Simulation summary

Within GAM, neutral antisite In on the Mg sublattice in ordered MgIn$_{0.5}$Ga$_{0.5}$ (space group P4/mmm, tetragonal) (pure-element reservoirs, 32-atom supercell) is found to have a formation energy of 0.22 eV.

Within SevenNet-l3i5 (machine-learned potential), a neutral Co-on-Si antisite in HfCoSi (space group Pnma) (24-atom cell, from the pure elements) is found to have a formation energy of 1.91 eV.